At the r2SCAN+rVV10 level, a 6-atom Rh cluster on α-cristobalite SiO2(101) with 4.9 F per nm² (lowest form found, unreacted with the surface) (remark: this method missed its lab check; rests on an intact structure that is metastable against reacting with the surface) shows an energy to split into adsorbed clusters of 4 and 2 atoms of 4.88 eV and an energy to split into adsorbed clusters of 3 and 3 atoms of 5.34 eV.
According to PBEsol, a supported Mo_6 cluster on bare RuO2(110) (minimum-energy configuration found, non-reacted with the surface) (remark: the same calculation in r2SCAN+rVV10 missed its lab check; a much lower form may have been missed; a larger cell may hold a lower, longer shape; rests on an intact structure that is metastable against reacting with the surface; the slab's magnetism may be an artefact; the flat form may be barely stable, or a saddle; the flat form isn't level) has an energy to split into adsorbed clusters of 4 and 2 atoms of 1.29 eV.
According to HSE06+D3(BJ)//r2SCAN+rVV10, a 6-atom tungsten nucleus on the surface of monolayer WS2 (minimum-energy configuration found, non-reacted with the surface) (remark: the same calculation in r2SCAN+rVV10 missed its lab check; rests on an intact structure that is metastable against reacting with the surface) has an energy to split into adsorbed clusters of 4 and 2 atoms of 6.34 eV.
According to r2SCAN+rVV10, a 6-atom Mo cluster on bare GaN(10-10) (lowest form found, unreacted with the surface) (remark: this method missed its lab check; a larger cell may hold a lower, longer shape; rests on an intact structure that is metastable against reacting with the surface; the flat form isn't level) has an energy to split into adsorbed clusters of 4 and 2 atoms of 2.14 eV and an energy to split into adsorbed clusters of 3 and 3 atoms of 2.91 eV.
According to PBEsol, a 6-atom Rh cluster on Ru(0001) (lowest form found, unreacted with the surface) (remark: the same calculation in r2SCAN+rVV10 missed its lab check; a larger cell may hold a lower, longer shape) has an energy to split into adsorbed clusters of 4 and 2 atoms of 1.42 eV.
At the r2SCAN+rVV10 level, a 6-atom Ir cluster on monolayer WSe2 (lowest form found, unreacted with the surface) (remark: this method missed its lab check; rests on an intact structure that is metastable against reacting with the surface) shows an energy to split into adsorbed clusters of 4 and 2 atoms of 4.99 eV.
At the PBEsol level, cluster of 6 Pt atoms on Ag(111) (minimum-energy configuration found, non-reacted with the surface) (remark: the same calculation in r2SCAN+rVV10 missed its lab check; rests on an intact structure that is metastable against reacting with the surface) shows an energy to split into adsorbed clusters of 4 and 2 atoms of 2.51 eV.
At the PBEsol level, 6-atom molybdenum cluster on an unsupported MoS2 monolayer with one out of 16 upper-layer S atoms missing (minimum-energy configuration found, non-reacted with the surface) (remark: the same calculation in r2SCAN+rVV10 missed its lab check; each separated part has a vacancy of its own; rests on an intact structure that is metastable against reacting with the surface) shows an energy to split into adsorbed clusters of 4 and 2 atoms of 1.25 eV and an energy to split into adsorbed clusters of 3 and 3 atoms of 2.33 eV.